First-principles data

| compound | symmetry | system | theory | remark | result |
|---|---|---|---|---|---|
| amorphous InGaZnO_x (In/Ga/Zn molar ratio 10/1/1) | - | O atom (bonded to 4 In at 2.12 to 2.30 Å) (the higher in coupling of 2 such), no defects, quench #7 | r2SCAN with semicore states | such values missed their lab check; a learned potential made the glass | quadrupole coupling C_Q of ¹⁷O 1.40 MHz |
| amorphous GaZnO_x (Ga/Zn = 1/5) | - | Zn atom (bonded to 4 O; 3.56 Å from the defect) at interstitial H (charge -1; as H on metal; nearest metals Zn at 1.6 Å, Zn at 1.7 Å, Zn at 2.7 Å, Zn at 2.9 Å and Zn at 3.0 Å) | LAK on r2SCAN geometries | such values missed their lab check; a learned potential made the glass; usually not the lowest form at this charge; includes a lasting rearrangement of the glass; the sign means little, as η is near 1 | quadrupole coupling C_Q of ⁶⁷Zn -15.0 MHz |
| F-terminated bixbyite In2O3(111) (3.4 F nm⁻²) | - | reaction In* + 3 F* + NH3(g) → In vacancy + InF2(NH2)(g) + HF(g) at a top In atom (originally bonded to 3 O and 3 F), periodic surface cell, 1.78 nm² in area | RPBE//r2SCAN+rVV10 | r2SCAN+rVV10 missed its lab check on which materials etch | overall reaction energy per atom removed 4.22 eV |
| cubic Y2O3 | Ia-3 | Si on Y's site, on the Y site with 6 O neighbours at a mean 2.28 Å, net spin 0 μB at charge -1 and 1 μB at charge -2, in a metastable form at charge -1 | HISS | it has rearranged away from the named sites; such barriers missed their lab check, and real ones can be far lower | classical capture barrier from the configuration-coordinate curves (electron capture at charge -1) 0.01 eV; Marcus capture barrier (electron capture at charge -1) 0.01 eV |
| cubic BAs | F-43m | Si on B's site next to a vacancy of B, in its lowest form at each charge | r2SCAN | the spin is unsure; not checked against measurements | relaxation volume (charge 0) 11.6 Å³; slope of the formation energy with tensile biaxial strain in the (001) plane (charge 0, minimum over orientations) -196 meV/%; slope of the formation energy with tensile biaxial strain in the (001) plane (charge 0, maximum over orientations) -77 meV/%; slope of the formation energy with tensile strain under uniaxial stress along [110] (charge 0, minimum over orientations) -110 meV/%; slope of the formation energy with tensile strain under uniaxial stress along [110] (charge 0, maximum over orientations) -33 meV/% |
| amorphous-phase Ga2O3 | - | O atom (bonded to 3 Ga; 2.55 Å from the defect) at interstitial H (charge +1; as a hydroxyl; nearest metals Ga at 2.4 Å, Ga at 2.7 Å, Ga at 3.1 Å, Ga at 3.3 Å and Ga at 3.3 Å) | LAK on r2SCAN geometries | such values missed their lab check; a learned potential made the glass | quadrupole coupling C_Q of ¹⁷O 3.49 MHz |
| gaseous Rh(SiH3)(CO)2 | - | name: dicarbonyl(silyl)rhodium | G0W0@ωB97X-D3(BJ)//ωB97X-D3(BJ) | not checked against measurements | binding energy of occupied level 1 (counted from the highest, with levels of like energy grouped) 8.0 eV; binding energy of occupied level 2 (counted from the highest, with levels of like energy grouped) 8.6 eV; binding energy of occupied level 3 (counted from the highest, with levels of like energy grouped) 9.3 eV; binding energy of occupied level 4 (counted from the highest, with levels of like energy grouped) 9.8 eV; binding energy of occupied level 5 (counted from the highest, with levels of like energy grouped) 10.4 eV; binding energy of occupied level 6 (counted from the highest, with levels of like energy grouped) 12.0 eV |
| interstitial H near the interface of GeO2 on Ge(001) | - | 2.5 Å into the Ge from interface 2, bonded to 1 O at charge +1, bonded to 1 Ge at charge -1 | HSE06 | one site in one model | net spin moment (charge state 0) 1 μB; length of the H atom's shortest bond, to Ge (charge state 0) 1.529 Å; intrinsic atomic orbital (IAO) charge of the H atom (charge state 0) -0.06 e; largest Hirshfeld spin of one atom, on Ge (charge state 0) 0.37 μB |